## Ga<sub>3</sub>NPSb (space group P3m1)
DFT (LDA) results
remark: doubtful
density of states within about 0.2 eV of the Fermi level: 0.183 states/eV per atom